Simulation summary

We ran hybrid DFT (HSE06) on a neutral v_Pt center in PtRh3 [Pm-3m] (32-atom supercell, Pt-rich conditions) (remark: doubtful: it includes the strain energy of another functional's geometry) and found that its formation energy is 2.29 eV.